Calculated properties

Compound & Case & Functional & Aluminum-27 nuclear quadrupole coupling eQV_zz/h [MHz] & Nuclear quadrupole coupling asymmetry η & net spin within the atom's Voronoi cell [electrons] & s-orbital spin population in the atom's PAW sphere [electrons] & Spin-up minus spin-down p occupation in the atom's PAW sphere [electrons] & Integrated d spin density inside the atomic PAW sphere [electrons] \\
\hline
w-AlN & Si$_{N}$, charge +1, spin 1, about Cs symmetry, nucleus: Al with 3 N at 1.84 to 1.87 Å and 1 Si at 2.31 Å, 2.31 Å from the atom with the most spin, mean of 2 alike & DFT-HSE06 & 9.33 & 0.42 & 0.126 & 0.008 & 0.037 & 0.016 \\
sapphire (Al$_{2}$O$_{3}$) & As$_{O}$, charge 0, spin 1/2, about C2 symmetry, nucleus: Al with 6 O at 1.86 to 1.97 Å, 4.72 Å from the atom with the most spin, mean of 2 alike & DFT-HSE06 & 1.91 & 0.20 & 0.006 & 0.001 & 0.003 & 0.001 \\